[rev-vdW-DF2] hexagonal Ge2Sb2Te5 (space group P-3m1), +2% uniaxial strain along [11-20]: V/N = 30 Å³ per atom